First-principles data

| compound | symmetry | system | method | remark | result |
|---|---|---|---|---|---|
| tetragonal perovskite lead(II) titanate | - | sheared by +2.4% between the [100] and [001] axes | LDA | doubtful: it relaxed to a cell whose proportions differ from the given one's by over 8% | ΔE vs. the undeformed cell 1.531 meV per atom; τ_shear 1.829 GPa |
| In1 Ir1 Mg1 Zr1 | No. 216 | biaxially strained by -1.5% in the (001) plane | optB88-vdW | - | ΔE vs. the undeformed cell 2.156 meV per atom; mean in-plane normal stress in the tension-positive convention -1.239 GPa |
| β-As2Te3 | R-3m | -4.5% uniaxial strain along [0001], other dimensions held | HSE06+D3(BJ) | - | ΔE vs. the undeformed cell 14.86 meV per atom; σ (uniaxial, tension positive) -4.238 GPa |
| Ba1 Hf1 O8 P2 | No. 12 | +1.5% uniaxial deformation along [001], cell otherwise fixed | PET-OMat-S (machine-learned potential) | - | ΔE vs. the undeformed cell 1.064 meV per atom; σ (uniaxial, tension positive) 1.449 GPa |
| A15 V3Au | - | biaxially strained by +2.4% in the (001) plane | LDA | - | ΔE vs. the undeformed cell 20.56 meV per atom; mean in-plane normal stress in the tension-positive convention 9.601 GPa |
| Al1 Ga5 P4 Sb2 | No. 25 | biaxially strained by +1.5% in the (001) plane | r²SCAN | - | ΔE vs. the undeformed cell 3.898 meV per atom; mean in-plane normal stress in the tension-positive convention 1.784 GPa |
| Cu2CdSiSeTe3 | Cm | -2% uniaxial strain along [100] | GGA-PBEsol | - | ΔE vs. the undeformed cell 2.100 meV per atom; σ (uniaxial, tension positive) -1.301 GPa |
| ordered Si0.5Ge0.125Sn0.375 | No. 3 | +2.4% uniaxial deformation along [001], cell otherwise fixed | HSE12s | - | ΔE vs. the undeformed cell 5.230 meV per atom; σ (uniaxial, tension positive) 2.720 GPa |
| wurtzite beryllium telluride | - | biaxially strained by +2.4% in the (0001) plane | SCAN+rVV10 | - | ΔE vs. the undeformed cell 11.49 meV per atom; mean in-plane normal stress in the tension-positive convention 3.275 GPa |
| C4 Si3 W1 | No. 38 | biaxially strained by -4.5% in the (001) plane | MACE-MPA-0 (machine-learned potential) | - | ΔE vs. the undeformed cell 43.17 meV per atom; mean in-plane normal stress in the tension-positive convention -14.28 GPa |
| Ag2 Al1 As1 S4 | No. 1 | under biaxial strain of +2.4% in the (001) plane, other dimensions fixed | GGA-PBEsol | - | ΔE vs. the undeformed cell 7.468 meV per atom; mean in-plane normal stress in the tension-positive convention 2.101 GPa |
| Cd4MgS4Se | R3m | +2.4% biaxial strain in the (11-20) plane, other dimensions held | GGA-PBEsol | - | ΔE vs. the undeformed cell 11.19 meV per atom; mean in-plane normal stress in the tension-positive convention 2.857 GPa |
| zinc monoxide | No. 216 | -2.4% uniaxial deformation along [110], cell otherwise fixed | optB86b-vdW | - | ΔE vs. the undeformed cell 4.827 meV per atom; σ (uniaxial, tension positive) -5.056 GPa |
| Cs5H3F2 | C2/m | -1.2% biaxial strain in the (001) plane | PET-MAD-S 1.6 (machine-learned potential) | - | ΔE vs. the undeformed cell 0.739 meV per atom; mean in-plane normal stress in the tension-positive convention -0.340 GPa |
| Cu1 Ni1 Sn4 | No. 123 | sheared by +3.6% between the [110] and [001] axes | AM05 | doubtful | ΔE vs. the undeformed cell 2.348 meV per atom |
| Au2 In1 Sb1 | No. 166 | uniaxial strain ∥ [1-100]: +2.4% | r²SCAN | doubtful | ΔE vs. the undeformed cell 1.474 meV per atom |